Computed values

Formula; Symmetry; Case; Functional; Remark; Result; experiment
Ti2AlO; P63/mmc; -; DFT (r2SCAN); -; volume 12.8 Å³/atom; -
alpha-FeP4; P21/c; (131) surface, ending in 7 P over 5 P; DFT (r2SCAN); -; tensile surface stress averaged over directions 0.7 N/m; -
tantalum iridium telluride; Pmn2_1; dilute Al impurity; r2SCAN+rVV10; it replaces Ta; "heat of solution at saturation 0.78 eV; change of volume 6.7 Å³ per solute atom"; -
PtSi3P2; P1; Si vacancy, site 1a at 0.2 0.74 0.84, in the growth that favours it most; r2SCAN with HSE06 band edges; further charges may be stable; "formation energy with Fermi level at valence band top (charge +2) 2.67 eV; formation energy with Fermi level at valence band top (charge +1) 2.82 eV; formation energy with Fermi level at valence band top (charge 0) 2.79 eV; formation energy with Fermi level at valence band top (charge -1) 3.24 eV; formation energy with Fermi level at valence band top (charge -2) 4.10 eV"; -
BiMgVO5; P21/c; Al on Mg's site; r2SCAN with HSE06 band edges; further charges may be stable; "zero phonon line (hole capture at charge 0) 3.26 eV; relaxation energy (hole capture at charge 0) 0.98 eV; mean phonon energy (hole capture at charge 0) 79 meV; lower bound on the Huang Rhys factor (hole capture at charge 0) 12.4; classical barrier to nonradiative capture (hole capture at charge 0) 1.33 eV; emission peak if radiative (hole capture at charge 0) 2.28 eV"; -
pseudolyonsite (copper(II) orthovanadate); -; -; DFT (r2SCAN); -; "energy above hull 1 meV/atom; cohesive energy 5.08 eV/atom; density 4.68 g/cm³"; Cu3V2O8 (mcbirneyite, P-1): density 4.5 g/cm³ (calculated from X-ray cell)
post-aragonite barium carbonate; -; point defect Li_i, in the growth that favours it most; r2SCAN with HSE06 band edges; further charges may be stable; formation energy with Fermi level in mid gap 1.52 eV; -
baddeleyite-type hafnia; -; Ca_Hf–Lu_Hf complex; PBE0; "the host may rearrange around Ca_Hf–Lu_Hf(+1); the host may rearrange around Ca_Hf(0)"; binding energy (positive if they attract) (Ca_Hf(0) + Lu_Hf(+1) → Ca_Hf–Lu_Hf(+1)) 0.87 eV; -
RhY2Si2; C2/m; (001)-oriented surface, Y-terminated, with Si beneath; DFT (r2SCAN); -; outer atoms move out from slab middle (Y) -0.02 Å; -
alpha-germanium telluride; R3m; point defect Al_Ge; r2SCAN+rVV10 with HSE06 band edges; -; "zero phonon line (hole capture at charge -1) 0.38 eV; relaxation energy (hole capture at charge -1) 0.10 eV; mean phonon energy (hole capture at charge -1) 16 meV; lower bound on the Huang Rhys factor (hole capture at charge -1) 6.1; classical barrier to nonradiative capture (hole capture at charge -1) 0.20 eV; emission peak if radiative (hole capture at charge -1) 0.28 eV"; -
HZO; Pc; Al_Zr–Si_Hf complex, an ordered alloy; PBE0; "some electrons of Al_Zr–Si_Hf(-3) may be the host's own; some electrons of Si_Hf(-2) may be the host's own"; binding energy (positive if they attract) (Al_Zr(-1) + Si_Hf(-2) → Al_Zr–Si_Hf(-3)) -0.05 eV; -
Ca3AsCl3; Pm-3m; Cl on As's site, in the growth that favours it most; r2SCAN+rVV10 with HSE06 band edges; further charges may be stable; formation energy with Fermi level in mid gap 0.03 eV; -